hydroxylated monoclinic ZrO2(-111), with 4.5 bridging OH per nm², surface Zr atom (bonded to 6 O; 1.8 Å below the adsorbate-free surface's top heavy atom) beside intact adsorbed Ti(NMe2)4, coverage 0.75 per nm²
functional: HSE06 ΔSCF on r2SCAN+rVV10 geometries
remark: its lab check passed, but had no case like this; a bond of the surface opens; less sure for a transition metal in a compound
Zr 3d5/2 CLS relative to the substrate component: 0.17 eV

peracetic acid/HF-mediated oxidation of the Ge-Ge bond of Ge(OH)3-GeH3 (cluster model for Ge) in water, 3 further explicit waters, etchant at 1 mol/L, its parts already together, multistep oxidation
functional: ωB97M-V/C-PCM//B3LYP-D4
remark: this method missed its lab check; the change with temperature is unreliable; ωB97M-V's barriers for Ge and SiGe are far above those from measured etch rates
lg(k/s⁻¹) per bond from Eyring theory at 80 °C and c(preassociated etchant) = 1 mol/L: -2.4